Calculated properties

Compound	Space group	Method	Incompressibility [GPa]
Co$_3$Ru$_5$	P3m1, trigonal	PBEsol	298
Co4RhNiAl6	Imm2	PET-OMat-S (machine-learned potential)	171
Al$_4$CuAgNi	Pm, monoclinic	SevenNet-0 (machine-learned potential)	108
GaZn$_2$Hf$_2$	Cmmm, orthorhombic	PBEsol	125